Computed values

Task: estimate the r²SCAN+rVV10 result for Mo(CO)6 adsorbed on SiOCH, modeled as methylated amorphous SiO2 with 2.8 Si-CH3 and 1.4 OH per nm² (slab cell with a surface area of 1.45 nm²) (remark: one patch of a glass that a learned potential made; the slab may have a lower form).
Answer: change in the cell's dipole moment on adsorption (positive if its positive end points outward) -0.06 e Å, zero-point correction to the adsorption energy 0.02 eV and harmonic entropy of adsorption (250 °C, 1 bar) -171 J/(mol K)

Q: What does r²SCAN give for a Ga atom (bonded to 4 O at 1.83 to 1.88 Å) in amorphous InGaZnO4 (cooled at 270 K/ps) (defect-free, quenched sample 2) (remark: such values missed their lab check; a learned potential made the glass)?
A: The quadrupole coupling C_Q of ⁷¹Ga is -9.1 MHz and the field-gradient asymmetry η is 0.70.

Q: What does r²SCAN+rVV10 give for the reaction HCl(g) → Cl(surface) + 1/2 H2(g) on Si(111), with one Cl on each top Si atom, after adsorbing 5.2 Cl per nm² (1.15 nm² cell) (remark: this method missed its lab check on metals; a rebuilt layer, which a real surface needn't reach)?
A: The mean reaction energy (from zero up to this coverage) is -0.19 eV.

Task: estimate the rev-vdW-DF2 result for cyclo-C(CH2CH3)CH2CH2CHCH_ads at the Al/Co-terminated CoAl(110) surface.
Answer: shortest bond from adsorbate C to surface Co 2.02 Å, shortest bond from adsorbate C to surface Al 2.37 Å and longest C-C bond length within the adsorbate 1.55 Å

Q: What does ωB97M-V//ωB97X-D3(BJ) give for gaseous HfCpH3 (name: (cyclopentadienyl)trihydridohafnium)?
A: The change in the cation's energy on relaxing from the neutral's geometry (the cation is rearranged) is -1.89 eV and the change in the anion's energy on relaxing from the neutral's geometry is -0.15 eV.

Task: estimate the rev-vdW-DF2 result for an adsorbed N atom on the W(110) surface (lowest-energy site at a coverage of 1.8 N/nm²).
Answer: height of N above the clean surface's top atoms 1.16 Å, distance from N to the nearest W 1.99 Å and Bader charge of N -1.25 e

Task: estimate the HSE06 ΔSCF on r²SCAN+rVV10 geometries result for a C atom (in CHO2; bonded to H and 2 O) of reacted HCOOH (split into CHO2 (on Hf) and H (on O)) on hydroxylated (-111) face of monoclinic-phase HfO2 bearing 2.3 terminal and 2.3 bridging OH groups per square nanometer (coverage 0.76 × 10¹⁴ cm⁻²) (remark: not checked against measurements; other products may be lower; less sure, as electrons probably drifted into a level that the hole pulls down).
Answer: core-level C 1s binding-energy shift (relative to C bonded to H and 2 O in gaseous HCOOH) -1.66 eV

Q: What does HSE06 on r²SCAN geometries give for an O atom (bonded to 2 In and 1 Ga at 1.86 to 2.20 Å) in amorphous In-Ga-O with In:Ga = 3:1 (defect-free quenched configuration #1) (remark: such values missed their lab check; a learned potential made the glass)?
A: The quadrupole coupling C_Q of ¹⁷O is 5.50 MHz.

Q: What does rev-vdW-DF2 give for an ordered monolayer of the alkyne C6H10 (R-C≡CH → RCC* + ½ H2, R = butyl) on bare Cu(111) substrate (remark: this kind of calculation missed its lab check)?
A: The packing density with the lowest energy per molecule (out of 3.64, 4.55 and 5.21) is 3.64 molecules/nm².

Q: What does rev-vdW-DF2 give for substitutional O at the Ru site 2.1 Å below the Al/Ru-terminated RuAl(110) surface (O displaced from the lattice site after relaxation) (remark: this method missed its lab check on pure metals)?
A: The substitution energy (O taken from gaseous H2O minus H2, Ru returned to solid Ru) is 1.45 eV and the segregation energy (from the like site 4.2 Å deep, negative if this site is favored) is -0.87 eV.

Q: What does PBE0-D3(BJ)//ωB97X-D3(BJ) give for the dissociation of CHClBrI into CHClBr and I in the gas phase (remark: not checked against measurements)?
A: The bond dissociation energy at 0 K is 1.83 eV.

Q: What does r²SCAN with semicore states give for an O atom (bonded to 1 In, 2 Ga and 1 Zn at 1.85 to 2.32 Å) in amorphous 4:2:3 indium-gallium-zinc oxide (defect-free quenched configuration #1) (remark: such values missed their lab check; a learned potential made the glass)?
A: The quadrupole coupling C_Q of ¹⁷O is 3.86 MHz.

Task: estimate the DD-PBE0 result for a defect of charge +2 consisting of holes self-trapped as a peroxide in an amorphous oxide of indium, gallium and zinc in the atomic ratio 1:4:1 (on atoms within a few Å of an O site at the top of the valence band, originally bonded to Ga at 1.80 Å, In at 2.07 Å, Zn at 2.09 Å, Fermi level at the conduction band minimum, against the perfect film) (remark: a learned potential made the glass; not checked against measurements, and a related check on crystals missed; one site in one model; includes a lasting rearrangement of the glass).
Answer: formation energy (charge +2) 4.86 eV

Task: estimate the HSE06 result for substitutional silicon on the nitrogen site (Si_N) in wurtzite GaN (spin-polarized, total moment 1 μB at charge state 0 and 0 μB at charge state -1) (remark: such values missed their lab check).
Answer: relaxation energy (charge 0, from the geometry of charge -1) 0.51 eV, Huang Rhys factor (charge 0, from the geometry of charge -1) 12, effective phonon energy (charge 0, along the 0/-1 configuration coordinate) 37 meV, relaxation energy (charge -1, from the geometry of charge 0) 0.55 eV, Huang Rhys factor (charge -1, from the geometry of charge 0) 12 and effective phonon energy (charge -1, along the 0/-1 configuration coordinate) 40 meV

Task: estimate the LAK on r²SCAN geometries result for a Zn atom (bonded to 3 O; to 4 O without the defect; 3.48 Å from the defect) at interstitial H (charge -1; as a hydroxyl; nearest metals In at 2.5 Å, Zn at 2.5 Å, In at 2.9 Å, Zn at 3.0 Å and In at 3.2 Å) in amorphous 2:2:1 indium-gallium-zinc oxide (remark: such values missed their lab check; a learned potential made the glass; metals trap two of the electrons, and in HSE06 such forms are almost never as stable as charge +1; includes a lasting rearrangement of the glass).
Answer: quadrupole coupling C_Q of ⁶⁷Zn 24.5 MHz

Task: estimate the r²SCAN result for N segregant at the Ta-terminated Rh(111)/WC-type TaN(0001) coincidence interface (ground-state interstitial site, one solute per 1.00 nm² of interface, 16:13 surface-cell match, rotation angle 13.9°, TaN under 1.5% and 1.5% in-plane strain) (remark: not checked against measurements; an idealized interface, with no sites tried inside the TaN).
Answer: segregation energy from an interstitial site in bulk Rh (negative if bound) -2.34 eV